Calculated properties

crystal  symmetry  functional  result
Bi4TlCs11O12  R3, #146  HSE  theoretical E_g^dir 3.59 eV; theoretical band gap including spin-orbit coupling 3.30 eV; ρ_calc 5.50 g/cm^3; formation energy with respect to competing phases 3 meV per atom
CuIn2SbF14  P-1  HSE06+D3  theoretical E_g^dir 2.85 eV; theoretical band gap including spin-orbit coupling 2.84 eV; ρ_calc 4.31 g/cm^3; formation energy with respect to competing phases 25 meV per atom
FrAsS3  Immm, #71  HSE  theoretical E_g^dir 2.49 eV
Ba2(BO3)Br  P-3m1  HSE  theoretical E_g^dir 4.91 eV